First-principles data

CoIr3Ni [Cm, #8] by r2SCAN+rVV10 → magnetic moment 0.56 μB/atom
WRu [Pm-3m, #221] by DFT (PBEsol) (remark: doubtful) → magnetic moment 0.35 μB/atom
HfV2N [P4/nmm, #129], cell parameters taken from HfTa2N by r2SCAN+SOC (remark: doubtful) → magnetic moment 0.24 μB/atom
Ta2MnFeRu4 [I4/mmm, #139] by r2SCAN+rVV10 → magnetic moment 1.09 μB/atom
CoCu5 [P4/mmm, #123], uniaxial [001] strain of +1.5% by TASK (remark: doubtful: the run may have ended in a false, metastable or unconverged electronic or spin state) → magnetic moment 0.33 μB/atom
TiAuCl6 [P-1, #2], cell parameters taken from ZrAuCl6 by r2SCAN+D3(BJ) → magnetic moment 0.12 μB/atom
ordered EuPd2As0.5P1.5 [Amm2, #38] by DFT (PBEsol) → magnetic moment 1.33 μB/atom
MnNi5 [Cmmm], +1.12% shear strain between [100] and [010] by HISS → magnetic moment 1.54 μB/atom
GeCu2O4 [Fddd], +2% biaxial strain in the (110) plane, other dimensions held by HSE06 hybrid DFT → magnetic moment 0.00 μB/atom
ordered CoAlSn0.5Si0.5 [Imma, #74] by DFT-LDA → magnetic moment 0.07 μB/atom
CrAg3Te4 [P-43m, #215] by PBEsol+SOC → magnetic moment 0.16 μB/atom
FeIr3 [I4/mmm] by DFT (PBEsol) → magnetic moment 0.64 μB/atom
MnPt5 [Cmmm, #65], +1% (010) biaxial strain by SCAN+rVV10 → magnetic moment 0.86 μB/atom
Ba3Fe2PbO9 [P-3m1, #164] by DFT-LDA (remark: not the ground state) → magnetic moment 0.47 μB/atom
half-Heusler CoNbSb [F-43m, #216], cell parameters taken from CoZnSb by r2SCAN meta-GGA (remark: doubtful: the cells may be in different spin or electronic states, so their differences needn't come from the stated change) → magnetic moment 0.32 μB/atom
BaCoO2 [Cmcm, #63] by r2SCAN meta-GGA → magnetic moment 0.25 μB/atom